Calculated properties

When BaFeF5 (barium iron fluoride) (space group C2/c, monoclinic) is calculated with r2SCAN+U, the mean Ba Bader volume is 24.6 Å³, the mean Fe Bader volume is 7.2 Å³ and the mean F Bader volume is 14.8 Å³.
We ran r2SCAN+rVV10 on K9Fe2S7 (potassium iron sulfide) (space group P213, cubic) and found that its net magnetization is 0.00 Bohr magnetons per atom.
We ran r2SCAN on intermetallic Ti3Ni2Ga4 (space group C2/m, monoclinic) and found that its Drude plasma energy ħΩ_p is 2.34 eV, its root-mean-square Fermi velocity is 2.43 ×10⁵ m/s, its ρλ is 24.2 ×10⁻¹⁶ Ω m², its ωp,min is 2.08 eV, its largest principal value of ωp is 2.71 eV and its figure of merit ρλ along the optimal transport axis is 18.2 ×10⁻¹⁶ Ω m².
We ran r2SCAN on Li2PtP2 (lithium platinum phosphide) (space group P4/mbm, tetragonal) and found that its CIELAB lightness is 58, its CIE 1976 a* coordinate is -3, its CIELAB b* is -7 and its C* value in CIELAB color space is 7.
We ran r2SCAN on intermetallic MgIr2Zn6 (space group R-3m, rhombohedral) and found that its N(EF) with SOC is 0.28 per eV per atom and its cohesive energy with SOC is 2.80 eV/atom.
We ran r2SCAN+rVV10 on Ba3Zn2As2P2 (space group C2/m, monoclinic) and found that its mean Bader charge on barium atoms is 1.31 e, its mean Bader charge on zinc atoms is 0.48 e, its mean Bader charge on arsenic atoms is -1.09 e and its mean Bader charge on phosphorus atoms is -1.37 e.
We ran r2SCAN+rVV10 on Ca3NiSb3 (calcium nickel antimonide) (space group C2/m, monoclinic) and found that its ρ × λ (worst axis) is 57.5 ×10⁻¹⁶ Ω m².
We ran r2SCAN on silicon dioxide (SiO2) (space group Pna21, orthorhombic) and found that its hull distance is 6 meV atom⁻¹, its cohesion energy is 6.46 eV/atom and its crystallographic density Dx is 2.27 g cm⁻³. In the lab, SiO2 (amorphous, silica glass) shows a cohesive energy of 6.42 eV per atom (mean atomisation enthalpy). In the lab, SiO2 (γ-tridymite (orthorhombic)) shows a density of 2.26 g/cm³ (293 K).
When La2Ni4InAs3 (lanthanum nickel indium arsenide) (space group P-4m2, tetragonal) is calculated with r2SCAN, the number of electrons in occupied 5s states per In atom is 1.2, the indium 5s band centre (filled states only, Fermi level at zero) is -6.01 eV, the number of electrons in occupied 5p states per In atom is 2.1, the number of electrons in occupied 4s states per As atom is 1.5, the arsenic 4s band centre (filled states only, Fermi level at zero) is -11.69 eV and the number of electrons in occupied 4p states per As atom is 3.7.
We ran r2SCAN on Zr2NiSi3 (space group Fmmm) and found that its unscreened Drude plasma frequency ħω_p is 2.40 eV, its unscreened plasma energy (minimum over polarisation directions) is 2.13 eV, its ħω of the lowest plasmon is 18.49 eV, its solar absorptance at zero transmittance is 46 %, its fraction of daylight transmitted by a 10-nm-thick film is 21 % and its hyperbolic bandwidth is 0.00 eV.
When intermetallic Sr3In8Ga3 (space group Immm, orthorhombic) is calculated with r2SCAN, the In–Ga nearest-neighbor distance is 2.90 Å, the In–In nearest-neighbor distance is 2.90 Å, the Sr–Ga nearest-neighbor distance is 3.30 Å and the Sr–In nearest-neighbor distance is 3.52 Å.
We ran r2SCAN+rVV10 on CsKUS3 (cesium potassium uranium sulfide) (space group C2/c, monoclinic) and found that its hull distance is 87 meV atom⁻¹, its cohesion energy is 4.45 eV/atom, its crystallographic density Dx is 4.18 g cm⁻³ and its ΔHf (incl. SOC) is -1.630 eV/atom.
We ran r2SCAN on intermetallic CeAuIn (space group P-62m, hexagonal) and found that its reflectance at 450 nm is 46 %, its reflectance at 550 nm is 51 %, its reflectance at 633 nm is 59 % and its reflectance at 650 nm is 59 %.
We ran HSE06 on Mn2TiS4 (manganese titanium sulfide) (space group Cm, monoclinic) and found that its calculated minimum direct band gap is 0.66 eV.
When IrCuGe4 (iridium copper germanide) (space group I4/mcm, tetragonal) is calculated with r2SCAN, the ρ × λ (worst axis) is 83.3 ×10⁻¹⁶ Ω m².
We ran r2SCAN on intermetallic FePd4Ag (space group Pmmm, orthorhombic) and found that its reflectance at 450 nm is 62 %, its reflectance at 550 nm is 65 %, its reflectance at 633 nm is 69 % and its reflectance at 650 nm is 69 %.